crystal & system & functional & remark & ground-state Bader charge of Si [e] & q$_{Bader}$(Si) with the core hole (hole charge included) [e] \\
\hline
bare β-Si$_{3}$N$_{4}$ (10$\bar{1}$0) surface & surface Si atom (bonded to 3 N, and to Cl of the adsorbate; 0.4 Å above the adsorbate-free surface's top heavy atom) beside reacted SiH2Cl2 (split into ClH2Si (on N) and Cl (on Si)), surface coverage 0.76 nm⁻² & r2SCAN on r2SCAN+rVV10 geometries & other products may be lower & 3.06 & 2.91 \\